First-principles data

| formula | symmetry | case | theory | kinetic energy fraction of the mode localized on a C neighbor at 1.33 Å from the defect O | fractional contribution of the defect's oxygen atom to the kinetic energy of the mode | tilt of the defect O atom's oscillation direction away from the c-axis [°] |
|---|---|---|---|---|---|---|
| 4H-silicon carbide | P6<sub>3</sub>mc | pair made of an Al substitutional on Si and an interstitial O atom (Al<sub>Si</sub>–O<sub>i</sub>), 4H polytype, charge +1, Cs symmetry, local vibrational mode: the highest of 4, mainly a stretch of C-O | r2SCAN | 0.56 | 0.40 | 42 |